First-principles data

DFT (r2SCAN) run on orthorhombic Cu3TaTe2S2 [Cmm2] finished: largest electro-optic tensor element rij = 1.69 pm/V, maximum electro-optic figure of merit n³r = 33.0 pm/V, max. EO figure of merit n³r/εr (εr parallel to the field) = 4.12 pm/V
DFT (r2SCAN) run on CuGaSiSe4 [I-4] finished: largest electro-optic tensor element rij = 4.39 pm/V, maximum electro-optic figure of merit n³r = 89.6 pm/V, max. EO figure of merit n³r/εr (εr parallel to the field) = 9.29 pm/V
DFT (r2SCAN) run on β-silver aluminate finished: largest electro-optic tensor element rij = 5.28 pm/V, maximum electro-optic figure of merit n³r = 40.6 pm/V, max. EO figure of merit n³r/εr (εr parallel to the field) = 4.45 pm/V
DFT (r2SCAN) run on melilite-type Nd2Be2SiO7 finished: largest electro-optic tensor element rij = 0.45 pm/V, maximum electro-optic figure of merit n³r = 2.92 pm/V, max. EO figure of merit n³r/εr (εr parallel to the field) = 0.28 pm/V
DFT (r2SCAN) run on cubic BaZrO3 [Pm-3m] finished: largest electro-optic tensor element rij = 0.00 pm/V, maximum electro-optic figure of merit n³r = 0.00 pm/V, max. EO figure of merit n³r/εr (εr parallel to the field) = 0.00 pm/V
DFT (r2SCAN) run on YZrF7 [P21] finished: largest electro-optic tensor element rij = 0.60 pm/V, maximum electro-optic figure of merit n³r = 2.00 pm/V, max. EO figure of merit n³r/εr (εr parallel to the field) = 0.25 pm/V
DFT (r2SCAN) run on cubic Rb2Sr2(CO3)3 [I213] finished: largest electro-optic tensor element rij = 0.38 pm/V, maximum electro-optic figure of merit n³r = 1.52 pm/V, max. EO figure of merit n³r/εr (εr parallel to the field) = 0.20 pm/V, refractive index = 1.588
DFT (r2SCAN) run on tetragonal ScGeSbO6 [P42nm] finished: largest electro-optic tensor element rij = 0.20 pm/V, maximum electro-optic figure of merit n³r = 1.94 pm/V, max. EO figure of merit n³r/εr (εr parallel to the field) = 0.16 pm/V